Li$_2$TcSi$_3$ [P6$_3$/mmc, #194] was studied in r²SCAN, where its volume equals 14.7 Å³/atom.

Within vdW-DF3-opt2, CsKO [C2/m, #12] is found to have a volume of 28.8 Å³/atom.

Ni2PtIn3 [Cmmm] was studied in r²SCAN, where its volume equals 18.2 Å³/atom.

LaRuN2 [P4/mmm] was studied in r²SCAN, where its volume equals 14.1 Å³/atom.